DFT results

With GGA-PBEsol, we obtain for MgCdHgS3 (space group P3m1, No. 156) a hole effective mass m_h* harmonically averaged over directions of 0.257 m_0, a Voigt–Reuss–Hill shear modulus of 17.01 GPa, a Hill-averaged Young's modulus of 46.61 GPa, an elastic constant C11 of 89.50 GPa and an elastic constant C12 of 49.35 GPa.
With PW91, we obtain for SnGeSiO6 (space group P2, No. 3) a calculated E_g (direct) of 2.964 eV.
With GGA-PBEsol, we obtain for GeSnO3 (space group Pm-3m) (on the lattice of GeTiO3) a bulk modulus K of 287 GPa.
Calculations on PbBi2TiO6 (space group R32, No. 155) (pressurized to 6 GPa) with WC yield a hole effective mass m_h* harmonically averaged over directions of 0.678 m_0.
With GW (G0W0@PBEsol), we obtain for GaAl2P3 (space group I-4m2, No. 119) (ε_biax = -2% in the (100) plane) a calculated electronic band gap of 1.93 eV.
With GGA-PBEsol, we obtain for MgPd3 (space group Pm-3m, No. 221) (constrained to the MgPb3 lattice) an average nearest-neighbor distance of 3.399 Å and a mean bond length between the Pd site and its 12 nearest neighbours of 3.399 Å.
With GGA-PBE, we obtain for MgCd2Zn2Te5 (space group R3m, No. 160) a hole effective mass m_h* harmonically averaged over directions of 0.227 m_0.
With r²SCAN, we obtain for LiIrAl2 (space group Fm-3m, No. 225) a mean density of states in a window of roughly ±0.2 eV centred on E_F of 0.371 states/eV per atom and an average band velocity magnitude at E_F of 8.158 10⁵ m/s.
Calculations on ZrTiN2 (space group P4/mmm, No. 123) (+1% [001] uniaxial strain) with GGA-PBEsol (remark: without LO-TO splitting) yield a highest optical phonon frequency at Γ of 578 cm^-1.
With r²SCAN, we obtain for Ti2SnSiO8 (space group Pmmm, No. 47) (pressurized to 4 GPa) a volume per atom of 10.1 Å³ per atom.
Calculations on CoNiSi4 (space group R-3m) (-2% biaxial strain in the (10-10) plane) with GGA-PBEsol yield a unit cell dimension a of 3.798 Å, a unit-cell edge length c of 36.33 Å, a mass per unit volume of 5.146 g/cm3, an average nearest-neighbor distance of 2.257 Å, a shortest Co nearest-neighbour distance of 2.216 Å and a first-shell Co bond distance (max.) of 2.324 Å.
With GGA-PBEsol, we obtain for Zr2SSe2Te (space group P3m1, No. 156) (-2% [1-100] uniaxial strain) a mean density of states in a window of roughly ±0.4 eV centred on E_F of 0.481 states/eV per atom.
Calculations on Bi2Te2S (space group R-3m) with PBE+D3(BJ) yield a unit cell dimension a of 4.247 Å, a unit-cell edge length c of 29.39 Å, a mass per unit volume of 7.652 g/cm3 and an average nearest-neighbor distance of 3.010 Å. In experiments on it, a = 4.238, c = 29.589 Å (tetradymite) and the density is 7.3 g/cm³ (tetradymite).
Calculations on Ga2AlPAs2 (space group I-4m2, No. 119) with GGA-PBEsol (remark: without LO-TO splitting) yield a highest optical phonon frequency at Γ of 387 cm^-1.
Calculations on GeSi7 (space group P-4m2, No. 115) (ε_biax = -3% in the (001) plane) with GGA-PBE (remark: doubtful: the gap is so narrow that the bands may be inverted) yield a hole effective mass m_h* harmonically averaged over directions of 0.198 m_0.
With HSE03, we obtain for SbFeO2F2 (space group C2/c) (at 6 GPa) a calculated E_g (direct) of 2.122 eV and a highest spin moment of any atom of 4.264 μ_B.